formula  space group  system  method  remark  result
SnMg₂SiO₆  R3  -  rSCAN  doubtful: it includes the strain energy of another functional's geometry  E_f -2.59 eV per atom
WSeTe  P6₃mc  two-dimensional crystal, 1L nanosheet  GGA-PBE  doubtful  ionization potential (IP) 5.20 eV
Bi7As  R3m  -  r²SCAN+D3(BJ)  -  calculated energy gap 0.00 eV
MoNbS2Se2  P3m1  neutral Mo vacancy, 24-atom cell  r²SCAN+D3(BJ)-ATM  -  average DOS within approximately ±0.4 eV of the Fermi level 0.517 states/eV per atom